Simulation summary

At the HSE level, Co replacing Ga in wurtzite GaN (charge 0, spin 2, about Cs symmetry, nucleus: Ga with 4 N at 1.94 to 1.96 Å, 3.16 Å from the atom with the most spin) (remark: the isotropic part lacks core polarization) shows a principal ⁶⁹Ga hyperfine value (smallest in size) of 3.83 MHz, a principal ⁶⁹Ga hyperfine value (middle in size) of 4.71 MHz and a principal ⁶⁹Ga hyperfine value (largest in size) of 8.46 MHz. At the ωB97M-V//ωB97X-D3(BJ) level, the gas-phase dissociative electron attachment e⁻ + RhMeF2 → RhMeF + F⁻ (remark: not checked against measurements) shows a thermochemical threshold energy at 0 K of 0.61 eV. According to DD-r2SCAN, Fe replacing Si in zinc-blende GeSi (atomically ordered alloy, net magnetization 5 μB/cell (q = -1), 4 μB/cell (q = -2)) (remark: such values missed their lab check) has an emission width at 0 K (hole capture at charge -2) of 0.07 eV. At the r²SCAN level, wurtzite-structure GaN with 50% of its cation sites occupied by Er (stress-free, Ga24Er24N48 SQS supercell, one configuration, monodomain) (remark: the same calculation in r2SCAN+rVV10 missed its lab check; uncertain, as one strain is very soft) shows a piezoelectric constant d33 of 32.7 pm/V, a piezoelectric constant d31 of -13.5 pm/V and a piezoelectric constant d15 of -2.9 pm/V.